DFT results

We ran r2SCAN+SOC on a (100) slab of InLu2Ni2 (P4/mbm) (3.6 Å thick) and found that its work function is 3.02 eV.
We ran r²SCAN on a (10-10) slab of AuCoCu4Sn6 (P-3m1) (7.1 Å thick) and found that its work function is 4.31 eV.
When a (010) slab of Ni2Si2TiW (P21/m) (9.0 Å thick) is calculated with OFR2, the work function is 4.60 eV.
When the (101) surface of Hf2Ti4In2C (I4/mmm) (4.9 Å film) is calculated with r2SCAN+SOC, the work function is 3.90 eV.
When a (100) slab of FeNi (P4/nmm) (4.9 Å thick) is calculated with vdW-DF-cx, the work function is 4.14 eV.
We ran HSE06 on a (10-10) film of V6Au (about 10 Å thick ({541} on the underlying cubic axes), with Mn for the outermost V) and found that its work function is 4.47 eV.
When a (101) slab of AuIrTi4 (P4/mmm) (11.6 Å thick) is calculated with GAM, the work function is 3.20 eV.
We ran HSE06 on a (100) slab of CrV7 (I4/mmm) (10.4 Å thick) and found that its work function is 4.97 eV.
When a neutral Te vacancy in a sheet of Cr2PdTe6 (36-atom cell) is calculated with PBEsol, the work function is 4.77 eV.
When a (010) slab of ScZn2Zr (Cmcm) (4.7 Å thick) is calculated with HSE06, the work function is 3.41 eV.
We ran HSEsol on the (110) surface of Zr4CN3 (P4/mmm) (6.9 Å film) and found that its work function is 2.41 eV.
When a (010) slab of Al2HfIr (Cmcm) (4.8 Å thick) is calculated with HSE06, the work function is 4.29 eV.
When Cl substituting for Te (3-fold site) in a sheet of As2Te3 (16.7% Cl) is calculated with r²SCAN (remark: doubtful), the work function is 5.09 eV.
When a (10-11) slab of Au2Mg4Sn (R-3m) (11.9 Å thick) is calculated with PBEsol, the work function is 3.68 eV.
When a (100) slab of GeLaRu2Si (I4mm) (8.5 Å thick) is calculated with r²SCAN, the work function is 4.14 eV.
When a thin film exposing the (10-10) face of CsMo3Te3 (ca. 9 Å thick, outermost cesium exchanged for rubidium) is calculated with HISS (remark: doubtful: the k-mesh, or the interpolation on it, may be too coarse), the work function is 3.36 eV.
When a (110) slab of L21 AlHfNi2 (10.6 Å thick) is calculated with HSE12s+SOC, the work function is 4.06 eV.
When a (101) slab of Ag2Ca3Zn (P4/mmm) (3.4 Å thick) is calculated with r²SCAN, the work function is 3.03 eV.
We ran LDA on a (100) slab of BaPtZn3 (I4mm) (6.6 Å thick) and found that its work function is 2.76 eV.
When the (100) surface of W2Al5 (P4/mbm) (18.2 Å film) is calculated with optB86b-vdW, the work function is 4.70 eV.
When a neutral Hf monovacancy (V_{Hf}) (site 2 of 4) in a sheet of Hf4STe9Zr (cell size N_atoms = 30) is calculated with HSE06 (remark: doubtful), the work function is 5.22 eV.
We ran HSE06 on a (001) slab of Ru2Si (C2/m) (5.4 Å thick) and found that its work function is 4.52 eV.
We ran r²SCAN on a thin film exposing the (100) face of C4MoW3 (t_film ≈ 7 Å, surface ∥ parent {11-20}_hex, V replacing the outermost Mo) and found that its work function is 4.57 eV.
When a neutral Se monovacancy (V_{Se}) (site 2 of 6) in a sheet of PdSe6WZr (cell size N_atoms = 27) is calculated with LDA (remark: doubtful), the work function is 5.34 eV.
When a (10-11) slab of Co3Si2 (P-3m1) (8.0 Å thick) is calculated with PBEsol, the work function is 4.75 eV.
When a thin film exposing the (001) face of Al8Ir2Rh (approximately 11 Å thick, indexed in the ordered unit cell, with Ti on the outermost Al sites) is calculated with HSEsol (remark: doubtful), the work function is 4.61 eV.
We ran HSE06 on a thin film exposing the (10-11) face of IrPd2Sn4 (approximately 11 Å thick, indexed in the ordered unit cell, with Pb on the outermost Sn sites) and found that its work function is 3.97 eV.
When a thin film exposing the (0001) face of Co3Pd (ca. 8 Å thick, outermost palladium exchanged for copper) is calculated with HSE06 (remark: doubtful), the work function is 4.47 eV.
When the (100) surface of SrMg2Zn2 (I4/mmm) (13.3 Å film) is calculated with r2SCAN+rVV10, the work function is 3.41 eV.
We ran r2SCAN+rVV10 on the (10-11) surface of W4Ni9 (R-3m) (3.9 Å film) and found that its work function is 4.90 eV.
We ran r²SCAN on a thin film exposing the (001) face of Pb8Te (ca. 10 Å thick, outermost lead exchanged for tin) and found that its work function is 4.29 eV.
When a (110) slab of InZn3 (Cmcm) (9.7 Å thick) is calculated with HSE06 (remark: doubtful), the work function is 3.92 eV.